Computed values

| compound | system | functional | remark | result |
|---|---|---|---|---|
| hydroxylated monoclinic HfO2(-111), with 2.3 terminal OH, 2.3 bridging OH and 2.3 H2O per nm² | C atom (in C4H12NSi; bonded to 2 H, N and C; C-N 1.48 Å, C-C 1.52 Å) of the adsorbed product of the step O-H* + SiH2(NEt2)2 → O-SiH2(NEt2)* + HNEt2, coverage 0.76 per nm² | HSE06 ΔSCF on r2SCAN+rVV10 geometries | not checked against measurements; the product may have lower forms | ΔBE C 1s vs. C bonded to 2 H, N and C in SiH2(NEt2)2(g) -0.40 eV |
| trimethylsilylated α-cristobalite SiO2(101) (2.4 OSiMe3/nm², 2.4 OH/nm²) | C atom (in a molecule with no bond to the surface; bonded to 2 H, C and P) of intact adsorbed BuPO3H2, coverage 0.61 per nm² | PBEsol ΔSCF on r2SCAN+rVV10 geometries | not checked against measurements; one of several forms of this termination | core-level C 1s binding-energy shift (relative to C bonded to 2 H, C and P in gaseous BuPO3H2) -0.94 eV |